Simulation summary

| formula | symmetry | case | functional | result | measured |
|---|---|---|---|---|---|
| Ba2AuAl | P21/m | (100) surface | r2SCAN | surface energy per unit area 0.37 J m-2 | - |
| CuReO4 | #63 | - | r2SCAN+rVV10 | average volume per atom 13.1 A^3/atom | - |
| CdI2-type ZrTe2 | - | - | r2SCAN+D4 | D_calc 6.08 g/cc; energy above the lowest-energy combination of other phases -78 meV atom⁻¹; DOS at the Fermi level 0.17 per eV per atom | density 6.38 g/cm³ |
| Ir2Be(110) slab | #139 | - | PBE | workfunction 5.39 eV | - |
| defect chalcopyrite HgGa2Se4 | I-4 | - | r2SCAN | net magnetic moment μ 0.00 μB per atom | - |
| BaPbTi2O6 | #107 | - | r2SCAN | average volume per atom 13.0 A^3/atom | - |
| YZrTi2Si2 | #129 | - | PET-OMat, quasi-harmonic to first order, on a structure that the potential relaxed and DFT didn't | average linear thermal expansion coefficient at 300 K (machine-learning potential) 9.4 10⁻⁶/K; average coefficient of linear thermal expansion between 300 and 1000 K from a machine-learned interatomic potential 10.1 10⁻⁶/K; MLIP-predicted mode-averaged Gruneisen parameter at T = 300 K 1.36; αV KT (300 K, ML potential) 2.68 MPa/K; axial thermal expansivity along a at T = 300 K using a machine-learned force field 8.4 10⁻⁶/K; MLIP-predicted axial thermal expansion coefficient αb at 300 K 8.4 10⁻⁶/K | - |
| In2O3: In2O3 with 1 F and 2 H added, structure 9334c0 | - | - | PBEsol | energy relative to the starting structure 0.11 eV | - |